Calculated properties

Task: estimate the DFT-PBEsol result for Cu3Ni2Pt (11-20) [P-6m2, No. 187] (film thickness 7.7 Å).
Answer: surface energy 2.11 J/m2

Q: What does DFT-HSE06 give for a (010)-oriented film of Ni5Mg (approx. thickness 11 Å, Pt instead of the outermost Ni)?
A: The magnetic moment is 0.40 μB/atom.